Calculated properties

zinc-blende MnN (F-43m), -2% biaxial strain in the (110) plane by r²SCAN => lowest optical phonon at the zone centre (negative if imaginary) 521.2 cm⁻¹
GaVCGe (P3m1) by PET-OMat-S (machine-learned potential) => lowest optical phonon at the zone centre (negative if imaginary) -70.06 cm⁻¹
Ga2TeS (R-3m) by GGA-PBEsol => lowest optical phonon at the zone centre (negative if imaginary) 86.00 cm⁻¹
MgZn2O3 (P-3m1), 9 GPa by GGA-PBE => lowest optical phonon at the zone centre (negative if imaginary) 127.8 cm⁻¹, mean electronic relative permittivity 4.367
WMoS2Se2, nanosheet, uniaxial Δa/a_0 = +3.2% at fixed transverse dimensions, with a the shortest lattice vector by r²SCAN => lowest optical phonon at the zone centre (negative if imaginary) 115.3 cm⁻¹
Al2PSb (R3m) by GGA-PBEsol => lowest optical phonon at the zone centre (negative if imaginary) 69.19 cm⁻¹
TiWSi4 (Amm2) by SevenNet-0 (machine-learned potential) => lowest optical phonon at the zone centre (negative if imaginary) 112.6 cm⁻¹
CaCdF4 (P4/mmm) by GGA-PBEsol => lowest optical phonon at the zone centre (negative if imaginary) 114.1 cm⁻¹